- NaLa(CO3)2 [Pmc21]: DFT (PBE) theoretical energy band gap 4.26 eV
- Tl₂Mg₂Pt₃Se₆ [R-3m]: hybrid DFT (HSE06) theoretical energy band gap 1.78 eV
- BBi3N [P2]: DFT (r2SCAN) theoretical energy band gap 0.00 eV
- tetrachlorodiphosphine [P-1]: r²SCAN+D4 theoretical energy band gap 2.62 eV
- Pb₂IBrF₂ [P4mm]: hybrid DFT (HSE06) theoretical energy band gap 3.00 eV
- ThP2Se6 [P42/m]: r²SCAN+D4 theoretical energy band gap 2.11 eV
- TlIn₃Se₄ [I422]: hybrid DFT (HSE06) theoretical energy band gap 0.75 eV
- caesium hexafluoroarsenate [F-43m]: hybrid DFT (HSE06) theoretical energy band gap 8.55 eV
- RbSb₂O₃Br [Fmm2]: hybrid DFT (HSE06) theoretical energy band gap 3.97 eV
- TeSe2 [P-3m1]: vdW-DF-cx theoretical energy band gap 0.00 eV
- HfTeSe [Cm]: hybrid DFT (HSE06) theoretical energy band gap 0.51 eV
- Li₂HfBr₆ [P-31m]: hybrid DFT (HSE06) theoretical energy band gap 4.35 eV
- lithium selenoindate [Ibam]: hybrid DFT (HSE06) theoretical energy band gap 2.50 eV; vs experimental value: LiInSe2 (orthorhombic, Pna21): band gap 2.86 eV (direct)
- ZrTa₈Te [P4/nmm]: DFT (PBE) theoretical energy band gap 0.00 eV
- Hf₂ON₂ [Pnma]: hybrid DFT (HSE06) theoretical energy band gap 0.88 eV
- RbLaF₄ [I4₁/amd]: DFT (r2SCAN) theoretical energy band gap 7.12 eV